Simulation summary

- Sr$_{2}$IrCoSi$_{2}$ (space group P$\bar{4}$m2, no. 115): LDA N(E) within ~0.4 eV of E$_{F}$ 0.555 states/eV per atom
- Sn$_{2}$GeSi$_{2}$ (space group P$\bar{1}$, no. 2): GGA-PBEsol N(E) within ~0.4 eV of E$_{F}$ 0.107 states/eV per atom
- TiNbSi$_{4}$ (space group C2/m, no. 12): GGA-PBEsol N(E) within ~0.4 eV of E$_{F}$ 0.416 states/eV per atom
- VMo2NbS8 (space group Cm), neutral H interstitial, 24-atom cell: rVV10 N(E) within ~0.4 eV of E$_{F}$ 0.451 states/eV per atom
- Ta$_{3}$Mo$_{2}$ (space group I4/mmm, no. 139): HSE N(E) within ~0.4 eV of E$_{F}$ 0.760 states/eV per atom
- La$_{2}$Ir$_{3}$NiP$_{4}$ (space group P$\bar{4}$m2, no. 115), neutral missing Ir atom (v$_\text{Ir}$) (5-fold site), supercell of 40 atoms: GGA-PBEsol N(E) within ~0.4 eV of E$_{F}$ 0.524 states/eV per atom
- NiIr$_{2}$Si$_{2}$ (space group C2/m, no. 12): GGA-PBEsol N(E) within ~0.4 eV of E$_{F}$ 0.456 states/eV per atom, Voigt–Reuss–Hill shear modulus 50.68 GPa, Young's modulus E in the Hill approximation 141.7 GPa, Poisson's ratio (Hill) 0.398, polycrystalline longitudinal sound velocity 4.905 km/s, transverse wave speed c$_{T}$ in a polycrystalline solid 2.018 km/s
- BaCaAu10 (space group Pmmm), neutral Au vacancy (site 1 of 5), 24-atom cell: WC N(E) within ~0.4 eV of E$_{F}$ 0.336 states/eV per atom
- PdNi$_{7}$ (space group R$\bar{3}$m, no. 166): LDA N(E) within ~0.4 eV of E$_{F}$ 1.603 states/eV per atom, spin polarization near the Fermi level -58.16 %, largest on-site spin moment 0.650 μ_B
- rock-salt HfN: HISS N(E) within ~0.4 eV of E$_{F}$ 0.240 states/eV per atom
- PdCr$_{2}$Te$_{4}$ (space group I4$_{1}$/amd, no. 141), neutral Te-on-Cr antisite defect (Te$_\text{Cr}$), supercell of 28 atoms: HSE N(E) within ~0.4 eV of E$_{F}$ 0.395 states/eV per atom, spin polarization near the Fermi level -2.66 %, total magnetic moment per cell 19.17 μ_B, largest on-site spin moment 3.349 μ_B
- L12 ScAl3 (space group Pm-3m): rVV10 N(E) within ~0.4 eV of E$_{F}$ 0.334 states/eV per atom
- A15 Ta$_{3}$Au, Ag dopant on an Au site (Ag$_\text{Au}$), substitution level 1/8: r²SCAN+SOC N(E) within ~0.4 eV of E$_{F}$ 1.024 states/eV per atom
- Nb$_{4}$WC$_{2}$N$_{3}$ (space group P3m1, no. 156): HSE N(E) within ~0.4 eV of E$_{F}$ 0.232 states/eV per atom, Voigt–Reuss–Hill shear modulus 210.6 GPa, Young's modulus E in the Hill approximation 522.3 GPa, C$_{11}$ 621.3 GPa, C$_{12}$ 208.3 GPa, C$_{13}$ 140.4 GPa
- Sr$_{5}$Al$_{5}$Sn (space group P$\bar{6}$m2, no. 187): rev-vdW-DF2 (remark: doubtful) N(E) within ~0.4 eV of E$_{F}$ 0.418 states/eV per atom
- Sc$_{5}$C (space group R$\bar{3}$m, no. 166), O dopant on a C site (O$_\text{C}$), substitution level 1/4: HSE N(E) within ~0.4 eV of E$_{F}$ 0.925 states/eV per atom
- RhPt2Zn (space group Cmmm), Ni substituting for Rh, 1 in 8: r²SCAN N(E) within ~0.4 eV of E$_{F}$ 0.722 states/eV per atom
- In$_{4}$GaTe$_{4}$Se (space group Imm2, no. 44): r²SCAN+SOC N(E) within ~0.4 eV of E$_{F}$ 0.414 states/eV per atom
- Ba$_{2}$Ir$_{3}$O$_{8}$ (space group C2/m, no. 12), F dopant on an O site (F$_\text{O}$) (site 2 of 3), substitution level 1/16: HSEsol (remark: doubtful: the average over energy may be far from the value at the Fermi level itself, and can even change the other way) N(E) within ~0.4 eV of E$_{F}$ 0.201 states/eV per atom
- Cs2NbBr2I4 (space group I4/mmm), neutral Nb vacancy, 36-atom cell: LDA N(E) within ~0.4 eV of E$_{F}$ 0.641 states/eV per atom
- Sr$_{2}$Cu$_{3}$Se$_{2}$O$_{2}$ (space group I4/mmm, no. 139), neutral interstitial Cu (Cu$_\text{i}$), supercell of 36 atoms: HSE12 (remark: doubtful: a missing or small moment may come from starting with too little spin, or none) N(E) within ~0.4 eV of E$_{F}$ 0.048 states/eV per atom
- cubic perovskite CsEuF$_{3}$, La dopant on a Eu site (La$_\text{Eu}$), substitution level 1/8: HSE (remark: doubtful) N(E) within ~0.4 eV of E$_{F}$ 0.061 states/eV per atom, spin polarization near the Fermi level 4.48 %
- Pt$_{3}$Ag$_{2}$ (space group P1, no. 1), Li dopant on an Ag site (Li$_\text{Ag}$) (site 3 of 4), substitution level 1/12: HSE12 N(E) within ~0.4 eV of E$_{F}$ 0.476 states/eV per atom
- MgCu$_{6}$Al (space group P$\bar{6}$m2, no. 187), neutral missing Cu atom (v$_\text{Cu}$) (site 1 of 2), supercell of 24 atoms: GGA-PBEsol N(E) within ~0.4 eV of E$_{F}$ 0.280 states/eV per atom
- NbNiB (space group P$\bar{6}$2m, no. 189), Ti dopant on a Nb site (Ti$_\text{Nb}$), substitution level 1/9: r²SCAN (remark: doubtful: the average over energy may be far from the value at the Fermi level itself, and can even change the other way) N(E) within ~0.4 eV of E$_{F}$ 0.594 states/eV per atom
- La2Zn5Al3 (space group P-4m2), neutral C interstitial, 30-atom cell: BLYP N(E) within ~0.4 eV of E$_{F}$ 0.433 states/eV per atom
- AgAl (space group P$\bar{3}$, no. 147): r²SCAN N(E) within ~0.4 eV of E$_{F}$ 0.199 states/eV per atom
- HfZr$_{3}$SeTe$_{7}$ (space group Pm, no. 6), S dopant on a Te site (S$_\text{Te}$) (site 5 of 7), substitution level 1/14: N12 N(E) within ~0.4 eV of E$_{F}$ 0.282 states/eV per atom
- BaCu$_{2}$P$_{2}$ (space group Cmme, no. 67): HSE N(E) within ~0.4 eV of E$_{F}$ 0.288 states/eV per atom
- cubic LaMn$_{7}$O$_{12}$, Sn dopant on a Mn site (Sn$_\text{Mn}$) (4-fold site), substitution level 1/14: OFR2 N(E) within ~0.4 eV of E$_{F}$ 0.223 states/eV per atom, spin polarization near the Fermi level 51.48 %, total magnetic moment per cell 53 μ_B, largest on-site spin moment 3.927 μ_B
- Ru$_{2}$GaP (space group P4/mmm, no. 123), neutral missing Ga atom (v$_\text{Ga}$), supercell of 32 atoms: r²SCAN+SOC (remark: doubtful: the average over energy may be far from the value at the Fermi level itself, and can even change the other way) N(E) within ~0.4 eV of E$_{F}$ 0.327 states/eV per atom
- La$_{3}$Pt$_{2}$Si$_{4}$ (space group C2/m, no. 12), neutral missing La atom (v$_\text{La}$) (site 1 of 2), supercell of 27 atoms: r²SCAN N(E) within ~0.4 eV of E$_{F}$ 0.537 states/eV per atom